DFT results

ordered CdSnSb1.5P0.5 (C2, No. 5) by r2SCAN+rVV10 -> volume 31.9 Å^3/atom
CaYRh4 (F-43m, No. 216) by r²SCAN -> volume 17.6 Å^3/atom